Simulation summary

We ran r2SCAN+rVV10//rev-vdW-DF2 on the surface reaction CH3C(CH3)O* + O* ⟶ CH3C(CH2)O* + OH* on the Mo(110) slab (remark: the same calculation in rev-vdW-DF2 missed its lab check) and found that its ΔE‡ from the separately adsorbed reactants is 1.34 eV.

When the surface reaction CH3* + O* ⟶ CH2* + OH* on the Ru(0001) slab is calculated with rev-vdW-DF2 (remark: this method missed its lab check), the ΔE‡ from the separately adsorbed reactants is 1.50 eV.